crystal	space group	case	functional	remark	⟨d(Si–O)⟩ over 3 O neighbors of the defect Si [Å]
monoclinic zirconia	P2<sub>1</sub>/c	magnesium–silicon complex (Mg<sub>Zr</sub>–Si<sub>Zr</sub>), charge -2, C1 symmetry	PBEsol at r2SCAN's lattice	the structure may be metastable in r2SCAN	1.652
cubic yttrium oxide	-	silicon–zirconium complex (Si<sub>Y</sub>–Zr<sub>Y</sub>), charge 0, C1 symmetry	PBEsol at r2SCAN's lattice	-	1.718